- InGaZnO₄ in the amorphous phase, O atom (bonded to 3 In at 2.09 to 2.18 Å), melt-quench model no. 8, without defects: LAK on r2SCAN geometries (remark: such values missed their lab check; a learned potential made the glass) ¹⁷O C_Q 4.78 MHz
- Ga₂O₃ in the amorphous phase, O atom (bonded to 3 Ga; 2.82 Å from the defect) at an O vacancy (charge +2; the missing O was bonded to 3 Ga; nearest metals Ga at 2.3 Å, Ga at 2.4 Å, Ga at 2.7 Å, Ga at 3.0 Å and Ga at 3.3 Å): r2SCAN (remark: such values missed their lab check; a learned potential made the glass) ¹⁷O C_Q 5.43 MHz, quadrupole asymmetry parameter η 0.73